First-principles data

At the transition-state theory on HSE06-D3(BJ)//r2SCAN+rVV10 (no better than guessing on published processes) level, the initial uptake of SnCl4 with no inhibitor on bare Si(100), with buckled dimers (p(2×2)) versus amorphous Si3N4 with 4.3 NH2 and 4.3 NH per nm² (precursor supplied at 10 Pa) (remark: r2SCAN+rVV10 missed its lab check on sticking probabilities; first steps on ideal surfaces, not a film's selectivity; one patch of a glass that a learned potential made; the slab has a lower form; this approach missed its lab check on selectivity; uptake on bare Si may be too high) shows a log10 S at 250 °C (S being the uptake rate on bare Si divided by that on Si3N4) of 0.0, a log10 S at 400 °C (S being the uptake rate on bare Si divided by that on Si3N4) of 0.0 and a log10 S at 550 °C (S being the uptake rate on bare Si divided by that on Si3N4) of 0.1.